crystal & case & method & result \\
\hline
gas-phase abstraction step [Cu(dmap)2] + CH3 → [Cu(CH3N(CH3)CH2C(CH3)O)(dmap)] + CH4 & dmap: 1-dimethylamino-2-propoxide & ωB97X-D3(BJ) & Hirshfeld charge q(Cu) in the first product 0.27 e; length of the new carbon–hydrogen bond in the second reaction product 1.10 angstrom; Mayer's bond order for the new carbon-hydrogen bond in the second-listed product 1.00; q(C) (Hirshfeld, second product) -0.17 e \\
gas-phase abstraction Cu(P(CH3)3)Cp + NH2 → Cu(P(CH2)(CH3)2)Cp + NH3 & - & ωB97X-D3(BJ) & Hirshfeld charge q(Cu) in the first product 0.28 e; length of the new nitrogen–hydrogen bond in the second reaction product 1.01 angstrom; Mayer's bond order for the new nitrogen-hydrogen bond in the second-listed product 1.00; q(N) (Hirshfeld, second product) -0.33 e \\